Task: estimate the DFT-HSE06 result for a Cd dopant on a Bi site (site 2 of 2) in GeBi4Te7 (P-3m1, #164) (1 in 12) (remark: doubtful: it includes the strain energy of another functional's geometry).
Answer: substitution energy 0.42 eV

Q: What does DFT-r2SCAN give for the (11-20) surface plane of Al4RhIr2Ti (R-3m, #166) (8.5 Å film) (remark: not the ground state)?
A: The mean distance to the nearest neighbour is 2.528 Å, the distance between the film's outermost nuclei is 7.333 Å and the shortest distance between two atoms is 2.483 Å.

Task: estimate the HSEsol result for HfSnS2Te2 (P-3m1).
Answer: density of states within about 0.4 eV of the Fermi level 0.155 states/eV per atom

Task: estimate the r2SCAN+SOC result for a neutral S vacancy in Y2TeS (P63/mmc) (32-atom cell).
Answer: density of states within about 0.4 eV of the Fermi level 0.427 states/eV per atom

Task: estimate the DFT-PBEsol result for a neutral Mn vacancy in AlGaMn (P4_2/mmc, #131) (24-atom cell, from the pure elements).
Answer: defect formation energy 1.30 eV

Task: estimate the DFT-r2SCAN result for a neutral Mg vacancy (next to 10 Mg and 2 Ni) in SnNiMg14 (P-6m2, #187) (32-atom cell).
Answer: density of states within about 0.4 eV of the Fermi level 0.350 states/eV per atom

Task: estimate the DFT-PBEsol result for a Pb dopant on a Fe site (4-fold site) in magnetite (ferrosoferric oxide) (16.7% Pb).
Answer: density of states within about 0.4 eV of the Fermi level 0.750 states/eV per atom, spin polarisation near the Fermi level -37.87 %, net spin moment of the cell 22.1 μB and largest spin moment on one atom 3.724 μB

Q: What does MACE-MPA-0 (machine-learned potential) give for Ga2AgAsSe2 (I-4m2, #119)?
A: The lowest optical phonon at the zone centre (negative if imaginary) is 37.47 cm⁻¹.

Task: estimate the DFT-r2SCAN result for a B dopant on a C site (site 2 of 3) in Sn2Ge7C3 (Cm, #8) (1 in 9).
Answer: lattice constant a 16.48 Å, lattice constant b 3.706 Å, lattice constant c 7.482 Å, mean distance from the doped site to its 4 nearest neighbours 2.136 Å and change in volume per atom 0.534 %

Task: estimate the DFT-PBEsol result for a neutral Sc vacancy (site 1 of 3) in ZrSc3O6 (P2_1/m, #11) (40-atom cell, from the pure elements).
Answer: defect formation energy 3.69 eV

Q: What does DFT-PBEsol give for the (1 0 0) surface plane of NiPdFe2 (I4/mmm, #139) (3.6 Å film)?
A: The work function is 4.60 eV.

Task: estimate the HSE06@PBE result for the (11-20) surface plane of wurtzite aluminium phosphide (15.4 Å film).
Answer: electron affinity 3.48 eV